DFT results

r2SCAN meta-GGA predicts that gold incorporated on the copper sublattice (next to 6 Ag and 6 Cu) in Cu7Ag2 [R-3] (sublattice concentration 1/28) has an a-axis length of 4.614 Å, a length of lattice vector c of 19.13 Å, an average distance from the impurity site to the 12 nearest atoms of 2.709 Å and a volumetric strain based on volume per atom of 1.653 %.

r2SCAN meta-GGA gives Sc5SiTe5 [P-1] an a-axis length of 5.806 Å, a lattice constant b of 7.111 Å and a length of lattice vector c of 8.177 Å.

r2SCAN meta-GGA gives Cu substituting for Pd in Sc2Pd2Ge [C2/c] (1 in 12) an a-axis length of 9.112 Å, a lattice constant b of 5.823 Å, a length of lattice vector c of 7.062 Å, an average distance from the impurity site to the 11 nearest atoms of 2.824 Å and a volumetric strain based on volume per atom of -0.518 %.

r2SCAN meta-GGA predicts that manganese incorporated on the nickel sublattice in Ni2HfSi2 [I4/mmm] (sublattice concentration 1/10) has an a-axis length of 3.725 Å, a length of lattice vector c of 9.637 Å, an average distance from the impurity site to the 4 nearest atoms of 2.250 Å and a volumetric strain based on volume per atom of 0.245 %.

r2SCAN meta-GGA predicts that selenium incorporated on the antimony sublattice (next to 1 Ga and 3 In) in Ga6In2As5Sb3 [P3m1] (sublattice concentration 1/9) has an a-axis length of 4.180 Å, a length of lattice vector c of 27.83 Å, an average distance from the impurity site to the 4 nearest atoms of 2.663 Å and a volumetric strain based on volume per atom of -0.578 %.

r2SCAN meta-GGA gives AlIn7P7As [Pm] an a-axis length of 7.196 Å, a lattice constant b of 4.155 Å and a length of lattice vector c of 13.78 Å.

rVV10 gives beryllium incorporated on the tellurium sublattice (site 2 of 3) in alpha-arsenic(III) telluride (sublattice concentration 1/18) an a-axis length of 14.55 Å, a lattice constant b of 4.058 Å, a length of lattice vector c of 10.34 Å, an average distance from the impurity site to the 5 nearest atoms of 2.493 Å and a volumetric strain based on volume per atom of -0.767 %.

r2SCAN meta-GGA gives tungsten incorporated on the molybdenum sublattice in Pt2Mo [Cmcm] (sublattice concentration 1/12) an a-axis length of 8.325 Å, a lattice constant b of 4.830 Å, a length of lattice vector c of 4.526 Å, an average distance from the impurity site to the 12 nearest atoms of 2.776 Å and a volumetric strain based on volume per atom of 0.029 %.